DFT results

| Formula | Space group | System | Functional | Energy relative to the unstrained cell [meV/atom] | Mean in-plane stress, positive in tension [GPa] |
|---|---|---|---|---|---|
| monoclinic KLa2NbO6 | C2/m | under biaxial strain of +2% in the (001) plane | PET-MAD-S 1.6 (machine-learned potential) | 6.918 | 3.403 |
| wurtzite AsGa | - | under biaxial strain of +1.5% in the (11-20) plane | r2SCAN | 5.068 | 2.338 |
| monoclinic As2BaGeO8 | C2/m | under biaxial strain of +0.5% in the (001) plane | SevenNet-l3i5+D3(BJ) (machine-learned potential) | 0.363 | 0.809 |
| IrNi5 | Cmmm | -2.25% biaxial strain in the (010) plane | SevenNet-l3i5 (machine-learned potential) | 9.162 | -6.011 |